Simulation summary

Ca3CdO4 (space group Pmmm, #47), -1% (001) biaxial strain by DFT-PBEsol => atomic volume 13 Å³ per atom